First-principles data

harmonic transition-state theory on RPBE//rev-vdW-DF2 gives the reaction Mo(N(CH3)2)3N* + H* → Mo(N(CH3)2)2N* + HN(CH3)2* on Mo/N-terminated β-Mo2N(001) a common logarithm of the rate constant of the forward reaction in s⁻¹ per site, at 200 °C and unit coverages of -2.9, a common logarithm of the rate constant of the forward reaction in s⁻¹ per site, at 300 °C and unit coverages of -0.1, a common logarithm of the rate constant of the forward reaction in s⁻¹ per site, at 400 °C and unit coverages of 1.9 and a log10(k_rev/s⁻¹) at 300 °C, per site at unit coverages of 0.7. HSE06 (partly with r2SCAN force constants) + T-matrix and Boltzmann transport predicts that Ti on the In site (TiIn) in InAs (charge state +1, free-carrier scattering neglected, defect concentration 1 × 10²⁰ cm⁻³) (remark: the same calculation in r2SCAN missed its lab check on dopants that give free carriers; the defect's scattering is probably a little low) has a thermal conductivity (lattice part, 200 K) of 24.3 W m-1 K-1, a thermal conductivity (lattice part, 400 K) of 13.5 W m-1 K-1 and a thermal conductivity (lattice part, 600 K) of 9.08 W m-1 K-1.